Calculated properties

Task: estimate the DFT-r2SCAN result for BaSr3In4 (P4/mmm).
Answer: average QTAIM atomic volume of Ba 30.7 Å³, average QTAIM atomic volume of Sr 22.2 Å³ and average QTAIM atomic volume of In 45.3 Å³